Calculated properties

compound & symmetry & system & method & remark & result \\
\hline
MgSc3Zn & - & (010) thin film, thickness ≈ 10 Å, indexed as {001} in the underlying tetragonal cell & HSE06 & - & density of states within about 0.2 eV of the Fermi level 0.805 states/eV per atom \\
BaPt3 & R-3m, No. 166 & (11-20) surface plane, thickness t = 9.1 Å & optPBE-vdW & - & calculated band gap 0.00 eV \\
InAlTe3 & Cmc21, No. 36 & - & MACE-MPA-0+D3(BJ) (machine-learned potential) & - & bulk modulus 24 GPa \\
NbFeNiGa & I-4m2, No. 119 & - & MVS & - & density of states within about 0.4 eV of the Fermi level 0.662 states/eV per atom \\
Hf4SnC2As & P-6m2, No. 187 & - & PBEsol & doubtful: the average over energy may be far from the value at the Fermi level itself, and can even change the other way & density of states within about 0.4 eV of the Fermi level 0.338 states/eV per atom \\
Sn2Mo2S5Se3 & Cm, No. 8 & - & HSE06+D3 & - & calculated band gap 0.90 eV \\
SrPt2Zn4 & P42/mnm & neutral Sr interstitial, 28-atom cell, from the pure elements & HSE06 & doubtful: it includes the strain energy of another functional's geometry & defect formation energy 3.88 eV \\
B20 FeSi & - & point defect Zr_Fe, 1 in every 32 substituted & PBEsol & - & calculated gap between filled and empty levels 0.000 eV \\
La2Y3 & R-3m, No. 166 & - & PBEsol & - & density of states within about 0.2 eV of the Fermi level 1.317 states/eV per atom \\
CrTi2NbN4 & R3m, No. 160 & neutral point defect N_i, 32-atom host supercell, chemical potentials taken from the elemental phases & SevenNet-l3i5 (machine-learned potential) & - & defect formation energy 2.96 eV \\
Zr3PdCu2Al3 & P31m, No. 157 & neutral point defect Cu_Al, 27-atom host supercell, chemical potentials taken from the elemental phases & r2SCAN & - & defect formation energy 1.34 eV \\
Rb5K3Th2Se8 & P1, No. 1 & - & SevenNet-0 (machine-learned potential) & - & energy of mixing from K4ThSe4 and Rb4ThSe4 in the C2/m structure 2.436 meV/atom \\
Co2AlGe2 & C2/m, No. 12 & - & PBEsol & - & density of states within about 0.4 eV of the Fermi level 0.443 states/eV per atom \\
ordered Hf0.75Ti0.25Te2 & R-3m, No. 166 & nanosheet, 2 ML & MS-B86bl & - & work function 4.78 eV \\
Cu4Zn4Al & I4/mmm & - & PBEsol & - & density of states within about 0.4 eV of the Fermi level 0.242 states/eV per atom \\
Pd6AuSn12 & R-3, No. 148 & neutral point defect V_Sn (4-fold site), 38-atom simulation cell & LDA & - & density of states within about 0.4 eV of the Fermi level 0.458 states/eV per atom \\
Ta2NbAl2 & P4/mbm, No. 127 & (101) surface plane, thickness t = 12.4 Å & HSE06 & - & work function 3.88 eV \\
CoNi3 & R-3m, No. 166 & (10-10) surface plane, thickness t = 4.9 Å & r2SCAN & - & surface energy 2.53 J/m² \\
U2N2Te & I4/mmm, No. 139 & - & LDA & - & calculated band gap 0.00 eV \\
MgIn12Sn3 & P4/mmm & neutral Sn vacancy (site 1 of 2), 32-atom cell & mBEEF & - & density of states within about 0.4 eV of the Fermi level 0.424 states/eV per atom \\
YGa3 & R-3m, No. 166 & point defect Ge_Ga (12-fold site), 1 in every 36 substituted & HSE06 & - & density of states within about 0.4 eV of the Fermi level 0.259 states/eV per atom \\
MgBeSn2As4 & I-4, No. 82 & - & r2SCAN & - & energy of formation -0.32 eV per atom \\
Ti5SiO12 & P1, No. 1 & - & HSE06 & - & calculated band gap 5.14 eV \\
Y5SnSe4 & I4/m, No. 87 & - & HISS & - & density of states within about 0.2 eV of the Fermi level 0.370 states/eV per atom \\